First-principles data

At the DD-RSH-CAM level, platinum on the zinc site in cubic ordered ZnSe₀.₂₅S₀.₇₅ (space group #215) (alloy with ordered site occupancies) (remark: a further charge may be stable) shows a lowest stable charge of -2 e. According to DD-RSH-CAM, F on As's site in InAl3As4 (space group P-43m) (an ordered alloy) (remark: a charge may not be stable; a further charge may be stable) has a lowest stable charge of -2 e. At the DD-RSH-CAM level, rhodium on the cadmium site in cubic cadmium monosulfide (space group #216) shows a lowest stable charge of 0.00 e. At the r2SCAN with HSE06 band edges level, rhenium on the gallium site in cubic ordered Ga₀.₈₇₅Al₀.₁₂₅As (space group #216) (alloy with ordered site occupancy, 4a crystallographic site with 4 adjacent arsenic atoms, 2.46 Å away on average) shows a lowest stable charge of 0.00 e. At the r2SCAN+rVV10 with HSE06 band edges level, Sn on Se's site in rock-salt PbSe (space group Fm-3m) (remark: a further charge may be stable; a lower state may be missing; this method missed its lab check) shows a lowest stable charge of -2 e. At the DD-RSH-CAM level, interstitial Ni in alpha-As2Te3 (space group C2/m) (remark: a lower state may be missing; a further charge may be stable; this method missed its lab check) shows a lowest stable charge of 0.00 e. At the r2SCAN with HSE06 band edges level, titanium on the hafnium site in ordered Hf₀.₅Zr₀.₅O₂ (space group #4) (alloy with ordered site occupancies) (remark: a charge may not be stable; the carriers may be the host's own; a further charge may be stable; this method missed its lab check) shows a lowest stable charge of -4 e. At the r2SCAN+rVV10 with HSE06 band edges level, the oxygen interstitial in tetragonal ordered AlSb₀.₅As₀.₅ (space group #115) (alloy with ordered site occupancies) (remark: a lower state may be missing) shows a lowest stable charge of -2 e. According to HSE, cobalt on the lithium site in ferroelectric lithium metatantalate (space group #161) (remark: a further charge may be stable; this method missed its lab check) has a lowest stable charge of 0.00 e. At the HSE level, interstitial B in GeAsSe (space group Pnna) (remark: a lower state may be missing; a charge may not be stable; a further charge may be stable; this method missed its lab check) shows a lowest stable charge of -3 e. According to HSE, the fluorine interstitial in orthorhombic diantimony trisulfide (remark: a lower state may be missing; this method missed its lab check) has a lowest stable charge of -1 e. According to DD-RSH-CAM, boron on the molybdenum site in 2H-molybdenum(IV) selenide (remark: this method missed its lab check) has a lowest stable charge of -2 e. According to HSE, niobium on the aluminum site in monoclinic ordered Ga₀.₁₂₅Al₀.₈₇₅N (space group #8) (atomically ordered alloy, substitution at the 4b Wyckoff site, 4 neighbouring N atoms, average site–N distance 1.89 Å) (remark: a charge may not be stable) has a lowest stable charge of -1 e. At the HSE level, Ag on Zr's site in PbZrO3 (space group Pbam) shows a lowest stable charge of -3 e.